Calculated properties

At the r2SCAN+rVV10 level, Sc4BiSb3 [#139] shows a resistivity times mean free path along worst axis of 54.3 ×10⁻¹⁶ Ω m².